Calculated properties

crystal & symmetry & system & method & result \\
\hline
Mg2CdPb & Pmm2 & -1% biaxial strain in the (100) plane & MACE-MPA-0 (machine-learned potential) & atomic volume 24 Å³/atom \\
AuCrTe2 & P-3m1 & +2% biaxial strain in (11-20), no Poisson relaxation & DFT (PBE) & near-Fermi-level density of states (DOS, window half-width ≈ 0.2 eV) 0.366 states/eV per atom; average electron speed at the Fermi level 5.056 10⁵ m/s; electron spin polarization in an energy window around E_F 31.06 %; largest local spin magnetic moment μ_spin 3.282 μ_B; E_strain 8.076 meV per atom; mean in-plane stress (negative in compression) 2.614 GPa \\
GeC & R-3m & at 4.5 GPa & PBE+D3(BJ) & theoretical density 5.087 g cm⁻³; volume strain ε_V -10.82 % \\
HfZrTiSiO8 & I-4m2 & -0.8% (001) biaxial strain & DFT (PBE) & calculated minimum direct band gap 3.650 eV \\